{"compound": "Mg6AgIn2", "space_group": "C2/m", "method": "r2SCAN", "remark": "metallic, and in good metals electrons carry most of the heat", "Pugh's ductility index (B/G)": 2.42, "speed of sound (longitudinal) [km s⁻¹]": 4.24, "vt [km s⁻¹]": 2.19, "mean sound velocity vm [km s⁻¹]": 2.45, "Debye characteristic temperature [K]": 263, "minimal lattice thermal conductivity (k_min) [W/m·K]": 0.62}
{"compound": "HfMg2O4", "space_group": "Fd-3m", "method": "r2SCAN", "me* [m0]": 0.41}